At the r2SCAN+SOC level, Rb3MnH8 [P63mc] shows a magnetic anisotropy constant of -0.055 MJ/m³, a magnetic anisotropy energy of -0.065 meV per magnetic atom and a spin magnetisation of 0.12 T.